{"compound": "hexagonal Lu2CS", "space_group": "P63/mmc, #194", "system": "using the Sc2CS cell parameters", "method": "r2SCAN", "remark": "doubtful", "e-ph resistivity at 300 K (I ∥ ab) [μΩ cm]": 38.25, "phonon-limited resistivity along the c axis at 300 K [μΩ cm]": 80.92, "λ_e-ph": 0.118, "electron mean free path at 300 K [nm]": 23.62}
{"compound": "β-molybdenum digermanide", "space_group": "I4/mmm, #139", "experiment": "MoGe2 (phase not stated): resistivity 153 μΩ cm", "method": "r2SCAN", "remark": "doubtful", "e-ph resistivity at 300 K (I ∥ ab) [μΩ cm]": 33.48, "phonon-limited resistivity along the c axis at 300 K [μΩ cm]": 20.04, "λ_e-ph": 0.113, "electron mean free path at 300 K [nm]": 22.48}